{"compound": "ZrMoWO8", "space_group": "Cm", "method": "HSE06", "CBM effective mass [mₑ]": 0.86}